## AlWTa2(110) surface (P4/mmm, no. 123), 7.0 Å film
vdW-DF3-opt2 results
work function: 5.05 eV

## TiSe(110) surface (Pnma, no. 62), 9.0 Å film
r2SCAN+SOC results
work function: 4.02 eV

## Zr4Hf4Sc3(110) surface (Immm, no. 71), 7.7 Å film
hybrid DFT (HSE06) results
work function: 4.29 eV

## Hf3Pt2NiAl3 (P-62m), (10-10) surface, 12.2 Å film
DFT (r2SCAN) results
work function: 4.09 eV

## NiPt3W, thin film exposing the (010) face, about 14 Å thick (on the ordered crystal's own axes)
DFT-PBEsol results
work function: 5.35 eV

## Fe2Ge(110) surface (I4/mmm, no. 139), 10.8 Å film
r2SCAN+rVV10 results
work function: 4.59 eV

## AuMgBa2, thin film exposing the (110) face, about 8 Å thick (on the ordered crystal's own axes)
DFT (LDA) results
work function: 2.70 eV

## NiCoRu(100) surface (C2/m, no. 12), 10.5 Å film
HISS results
remark: doubtful
work function: 3.84 eV